{"compound": "Mo₂SSe₂Te₃W", "space_group": "Cm, No. 8", "method": "HSE12", "remark": "doubtful: it includes the strain energy of another functional's geometry", "energy of mixing from WMo2SSe5 and WMo2STe5 in the Cm structure [meV/atom]": 4.014}